Simulation summary

At the PBEsol level, Heusler InCo2Fe (+3% biaxial strain in the (001) plane, other dimensions held) shows a mean distance to the closest neighbouring atom of 2.598 angstrom, a shortest In–X distance (X in the first shell) of 2.598 angstrom and a longest In bond length in the first coordination shell of 2.598 angstrom.
At the PBE level, BiFeRu2 (space group Fm-3m) (remark: doubtful) shows a mean distance to the closest neighbouring atom of 2.753 angstrom, a lattice parameter along the a axis of 6.358 angstrom and an average Bi-site bond length (8 nearest neighbors) of 2.753 angstrom.
At the PBE level, ordered AlP0.8As0.2 (space group R3m) (on the lattice of Ga5P4As) shows a mean distance to the closest neighbouring atom of 2.393 angstrom and an average Al-site bond length (4 nearest neighbors) of 2.405 angstrom.
According to PBEsol, a sheet of Hf3ZrSe7Te (+4.8% biaxial strain in its plane) has a mean distance to the closest neighbouring atom of 2.701 angstrom, a thickness between the outermost atoms of 3.298 angstrom, a shortest Hf–X distance (X in the first shell) of 2.672 angstrom and a longest Hf bond length in the first coordination shell of 2.919 angstrom.
According to PBEsol, a nanosheet of BiAsSe2Te (on the lattice of BiSbSe2Te) has a mean distance to the closest neighbouring atom of 2.818 angstrom, a thickness between the outermost atoms of 6.784 angstrom and an average As-site bond length (6 nearest neighbors) of 2.838 angstrom.
At the PBEsol level, a sheet of In2Te3 shows a mean distance to the closest neighbouring atom of 2.796 angstrom, a thickness between the outermost atoms of 5.359 angstrom, a lattice parameter along the a axis of 4.221 angstrom, a unit-cell parameter b of 10.93 angstrom and a d_avg (In site to first-shell neighbours) of 3.028 angstrom.
At the PBE level, ordered Sn0.125Ge0.625Si0.25 (space group R3m) (+1.5% biaxial strain in the (0001) plane, other dimensions held) shows a mean distance to the closest neighbouring atom of 2.501 angstrom, a shortest Sn–X distance (X in the first shell) of 2.608 angstrom and a longest Sn bond length in the first coordination shell of 2.633 angstrom.
In experiments on Co (Fm-3m), a = 3.54 Å (fcc, 300 K). According to LDA, Co (cobalt) (space group Fm-3m) has a mean distance to the closest neighbouring atom of 2.420 angstrom, a lattice parameter along the a axis of 3.422 angstrom and an average Co-site bond length (12 nearest neighbors) of 2.420 angstrom.
At the PBEsol level, PbSnBa2O6 (space group P4/mmm) (-3% biaxial strain in the (100) plane, other dimensions held) shows a mean distance to the closest neighbouring atom of 2.197 angstrom, a shortest Ba–X distance (X in the first shell) of 2.857 angstrom and a longest Ba bond length in the first coordination shell of 2.953 angstrom.
At the PBEsol level, cubic zinc sulfide (+1.5% shear strain between [001] and [110]) shows a mean distance to the closest neighbouring atom of 2.316 angstrom, a shortest S–X distance (X in the first shell) of 2.316 angstrom and a longest S bond length in the first coordination shell of 2.325 angstrom.
According to PBE, Al2Sn (space group P-3m1) (on the lattice of GaAl2) has a mean distance to the closest neighbouring atom of 2.760 angstrom and an average Sn-site bond length (12 nearest neighbors) of 2.944 angstrom.
At the PBEsol level, a nanosheet of Mo4S6TeSe (+3% biaxial strain in its plane) shows a mean distance to the closest neighbouring atom of 2.444 angstrom, a thickness between the outermost atoms of 3.419 angstrom, a shortest S–X distance (X in the first shell) of 2.402 angstrom and a longest S bond length in the first coordination shell of 2.426 angstrom.
According to PBEsol, wurtzite InN (space group P63mc) (+3% biaxial strain in the (0001) plane, other dimensions held) has a mean distance to the closest neighbouring atom of 2.194 angstrom, a shortest In–X distance (X in the first shell) of 2.194 angstrom and a longest In bond length in the first coordination shell of 2.200 angstrom.
According to PBEsol, a nanosheet of SnZrSe4 (+1.6% biaxial strain in its plane) has a mean distance to the closest neighbouring atom of 2.694 angstrom, a thickness between the outermost atoms of 3.140 angstrom, a shortest Se–X distance (X in the first shell) of 2.684 angstrom and a longest Se bond length in the first coordination shell of 2.796 angstrom.
According to LDA, Al2GaInP4 (space group Pm) (+2.25% shear strain between [001] and [100]) has a mean distance to the closest neighbouring atom of 2.364 angstrom, a shortest Ga–X distance (X in the first shell) of 2.359 angstrom and a longest Ga bond length in the first coordination shell of 2.376 angstrom.
At the r2SCAN level, Ti2TaC2Si (space group P3m1) (+3% shear strain between [1-100] and [11-20]) shows a mean distance to the closest neighbouring atom of 2.216 angstrom, a shortest Si–X distance (X in the first shell) of 2.643 angstrom and a longest Si bond length in the first coordination shell of 2.691 angstrom.
At the PBE level, rutile SnO2 (space group P42/mnm) (+1.5% shear strain between [100] and [001]) shows a mean distance to the closest neighbouring atom of 2.083 angstrom, a shortest Sn–X distance (X in the first shell) of 2.083 angstrom and a longest Sn bond length in the first coordination shell of 2.096 angstrom.
At the r2SCAN level, ordered Ge0.5Si0.5O2 (space group Ima2) (on the lattice of SnSiO4) shows a mean distance to the closest neighbouring atom of 1.701 angstrom and an average Ge-site bond length (4 nearest neighbors) of 1.781 angstrom.
At the PBE+D3(BJ) level, Sb2As2Se3Te3 (space group Pm) (+2.4% uniaxial strain along [100], other dimensions held) shows a mean distance to the closest neighbouring atom of 2.674 angstrom, a shortest Te–X distance (X in the first shell) of 2.630 angstrom and a longest Te bond length in the first coordination shell of 3.336 angstrom.
According to PBE, V6O13 (hexavanadium tridecaoxide) (space group C2/m) (-1.5% biaxial strain in the (001) plane, other dimensions held) has a mean distance to the closest neighbouring atom of 1.749 angstrom, a shortest O–X distance (X in the first shell) of 1.640 angstrom and a longest O bond length in the first coordination shell of 2.071 angstrom.
According to PBEsol, Ga3P2As (space group P3m1) (+1.8% shear strain between [1-100] and [0001]) has a mean distance to the closest neighbouring atom of 2.365 angstrom, a shortest Ga–X distance (X in the first shell) of 2.351 angstrom and a longest Ga bond length in the first coordination shell of 2.446 angstrom.
According to r2SCAN, CrNb4TaN6 (space group P3m1) (+1.6% uniaxial strain along [11-20], other dimensions held) has a mean distance to the closest neighbouring atom of 2.190 angstrom, a shortest Nb–X distance (X in the first shell) of 2.204 angstrom and a longest Nb bond length in the first coordination shell of 2.242 angstrom.
According to PBE, ordered Cd0.5Zn0.5O (space group Cm) (-3% biaxial strain in the (001) plane, other dimensions held) has a mean distance to the closest neighbouring atom of 2.031 angstrom, a shortest Cd–X distance (X in the first shell) of 2.136 angstrom and a longest Cd bond length in the first coordination shell of 2.207 angstrom.
At the r2SCAN level, La2ScAlO6 (space group I4/m) (+3% biaxial strain in the (001) plane, other dimensions held) shows a mean distance to the closest neighbouring atom of 2.066 angstrom, a shortest La–X distance (X in the first shell) of 2.512 angstrom and a longest La bond length in the first coordination shell of 2.846 angstrom.